Computed values

An F atom (bonded to Ti, and to Al of the surface) of intact adsorbed TiF4 on amorphous Al2O3 with 7.2 OH per nm² (coverage 0.90 per nm²) was studied in PBEsol ΔSCF on r2SCAN+rVV10 geometries (remark: not checked against measurements; one small patch, and a learned potential made the glass; the surface is metastable, as it has a lower form; partly dissociated, with a bond stretched by over 18%; a bond of the surface opens), where its F 1s XPS chemical shift referenced to the F atom bonded to Ti in the free TiF₄ molecule equals -2.83 eV. Within PBE0-D3(BJ)/SMD//B3LYP-D4 with 12 explicit outer waters, the aqueous half-reaction [MoOF5(OH)]²⁻ + H⁺ + e⁻ ⇌ [MoOF5]²⁻ + H2O (remark: the method's mean absolute error on like measurements is 0.19 V) is found to have an E° vs SHE of 1.57 V. Within PBEsol, Hf₀.₅Zr₀.₅O₂:(La,F) in the polar Pca2₁ phase, 12.5% cation-site La and 6.25% anion-site F (stress-free, one quasi-random Hf14Zr14La4O60F4 cell, uniform polarization reversal through the tetragonal structure) (remark: the same calculation in r2SCAN+rVV10 missed its lab check; the tetragonal structure is distorted; real films switch at far lower fields) is found to have an intrinsic coercive field for forward switching, from the steepest slope of the energy path of 10.9 MV/cm and a backward intrinsic coercive field (maximum-slope estimate from the switching path) of 6.0 MV/cm. A Be dopant on an Al site (Be_{Al}) in aluminum nitride (AlN) (in its lowest form at each charge) was studied in HSE06 (remark: not checked against measurements), where its relaxation volume in charge state 0 equals -1.9 Å^3, its rate of change of formation energy with (001) in-plane biaxial tensile strain at charge 0 equals 66 meV/% and its strain derivative of the defect formation energy under uniaxial tension along [100], charge state 0 equals 23 meV/%.